{"formula": "alpha-alumina", "case": "defect pair of a copper interstitial and a gallium substitutional on aluminum, charge +3, spin 1, about C1 symmetry, nucleus: Cu with 6 O at 1.90 to 1.92 Å and 1 Al at 2.28 Å, part of the defect and with the most spin", "xc": "hybrid DFT (HSE06)", "remark": "transition-metal guests' couplings missed their lab check; much of the isotropic part may be the PAW potential's error; the orbital term is left out, and may be large", "copper-63 isotropic hyperfine parameter [MHz]": -294}
{"formula": "c-boron nitride", "case": "copper substitutional on boron, charge 0, spin 1, about C2v symmetry, nucleus: Cu with 4 N at 1.79 to 1.82 Å, part of the defect and with the most spin", "xc": "DD-PBE0 on HSE06 geometries", "remark": "transition-metal guests' couplings missed their lab check; much of the isotropic part may be the PAW potential's error; the orbital term is left out, and may be large", "copper-63 isotropic hyperfine parameter [MHz]": -194}